Computed values

1. thermal ALD of MoSi2 on Si-terminated hexagonal MoSi2(10-11) from MoH2Cp2, then SiH3CH3, doses: 10 Pa for 2 s then 100 Pa for 10 s, with 5 s purges: a mean-field microkinetic model on rev-vdW-DF2 (worse than guessing on published processes) (remark: this model missed its lab check; growth from the precursor alone may be false; the model has no sink for the precursor's carbon, so any that stays limits growth; saturation is unsure, as dense layers rebuild the surface; no growth of MoSi2, with solid C favoured; that may be false, as this functional puts deposition too far uphill) net areal density of Mo atoms added per cycle at 200 °C 0.00 atoms/nm², net areal density of Si atoms added per cycle at 200 °C 0.00 atoms/nm², net areal density of Mo atoms added per cycle at 300 °C 0.00 atoms/nm², net areal density of Si atoms added per cycle at 300 °C 0.00 atoms/nm², net areal density of Mo atoms added per cycle at 400 °C 0.00 atoms/nm², net areal density of Si atoms added per cycle at 400 °C 0.00 atoms/nm²